{"compound": "SrMo(PO₄)₂", "space_group": "C2/m, #12", "method": "r²SCAN+U", "magnetization M [μB per atom]": 0.0}
{"compound": "PrTi6As7O24", "space_group": "P1", "method": "DFT-r2SCAN", "remark": "4f moments left out", "magnetization M [μB per atom]": 0.0}